{"compound": "hexagonal Mn3Pb", "space_group": "P6_3/mmc", "method": "r2SCAN", "DOS within ~0.2 eV of E_F [states/eV per atom]": 0.695, "spin polarization ratio near the Fermi energy [%]": -55.29, "maximum spin magnetic moment on a single atom [μ_B]": 4.051}
{"compound": "rhombohedral VGaO3", "space_group": "R-3", "system": "on the lattice of VAlO3", "method": "r2SCAN", "DOS within ~0.2 eV of E_F [states/eV per atom]": 0.185, "spin polarization ratio near the Fermi energy [%]": 100, "maximum spin magnetic moment on a single atom [μ_B]": 1.587}
{"compound": "orthorhombic TiV3C4", "space_group": "Pmm2", "method": "r2SCAN", "DOS within ~0.2 eV of E_F [states/eV per atom]": 0.536}
{"compound": "tetragonal Ti2Ru3Ga", "space_group": "P4/mmm", "method": "LDA", "remark": "doubtful", "DOS within ~0.2 eV of E_F [states/eV per atom]": 0.462}
{"compound": "rhombohedral ZrSi3CGe3", "space_group": "R3m", "method": "r2SCAN", "DOS within ~0.2 eV of E_F [states/eV per atom]": 0.067}
{"compound": "monoclinic In2AuBi3", "space_group": "Cm", "method": "HSE06", "DOS within ~0.2 eV of E_F [states/eV per atom]": 0.430}
{"compound": "WMo2VC4", "space_group": "Pmm2", "method": "HSE12s", "DOS within ~0.2 eV of E_F [states/eV per atom]": 0.363}
{"compound": "monoclinic ordered CdGa0.5Al0.5", "space_group": "C2/m", "method": "r2SCAN", "DOS within ~0.2 eV of E_F [states/eV per atom]": 0.323, "average Fermi velocity [10⁵ m/s]": 13.27}
{"compound": "tetragonal Zr2WNi", "space_group": "P4/mmm", "method": "PBEsol", "DOS within ~0.2 eV of E_F [states/eV per atom]": 0.870, "average Fermi velocity [10⁵ m/s]": 3.538, "VRH shear modulus G [GPa]": 49.95, "VRH Young's modulus [GPa]": 135.6, "elastic stiffness coefficient c11 [GPa]": 232.5, "elastic stiffness coefficient c12 [GPa]": 145.3}
{"compound": "MoSi2-type Au2Al", "space_group": "I4/mmm", "system": "-0.5% biaxial strain in the (001) plane", "method": "LDA", "DOS within ~0.2 eV of E_F [states/eV per atom]": 0.226, "average Fermi velocity [10⁵ m/s]": 11.87, "energy relative to the unstrained structure [meV per atom]": 0.415, "average in-plane stress (tensile positive) [GPa]": -0.793}
{"compound": "orthorhombic Ni5Al3", "space_group": "Cmmm", "system": "+2% biaxial strain in the (010) plane", "method": "WC", "DOS within ~0.2 eV of E_F [states/eV per atom]": 0.475}
{"compound": "Si7C", "space_group": "P-4m2", "system": "-2.4% biaxial strain in the (110) plane, other dimensions held", "method": "r2SCAN", "DOS within ~0.2 eV of E_F [states/eV per atom]": 0.033, "energy relative to the unstrained structure [meV per atom]": 17.41, "average in-plane stress (tensile positive) [GPa]": -7.022}
{"compound": "CdGa3", "space_group": "P4/mmm", "method": "HSE06", "DOS within ~0.2 eV of E_F [states/eV per atom]": 0.313, "average Fermi velocity [10⁵ m/s]": 15.68}
{"compound": "Ta2SiGe3", "space_group": "Cm", "method": "r2SCAN", "DOS within ~0.2 eV of E_F [states/eV per atom]": 0.258, "ħω_p (directional average) [eV]": 5.711, "directionally averaged resistivity–mean free path product [10⁻¹⁶ Ω m²]": 13.78}
{"compound": "tetragonal TiPt3In2", "space_group": "P4/mmm", "method": "AM05", "DOS within ~0.2 eV of E_F [states/eV per atom]": 0.353}
{"compound": "AuLiCu2", "space_group": "P4/mmm", "method": "vdW-DF-cx", "DOS within ~0.2 eV of E_F [states/eV per atom]": 0.292, "average Fermi velocity [10⁵ m/s]": 8.116}